Computed values

| Compound | Symmetry | Functional | Lowest optical phonon at the zone centre (negative if imaginary) [cm⁻¹] |
|---|---|---|---|
| BaMg2AgSi | I4mm, #107 | PBEsol | 92.74 |
| Cd4HgS3Se2 | Imm2, #44 | Stillinger-Weber (force field) | 60.46 |
| Na2CdGeO4 | I-4, #82 | r2SCAN | 126.6 |
| BaSr2Ga2Si2 | Immm, #71 | PBEsol | 72.83 |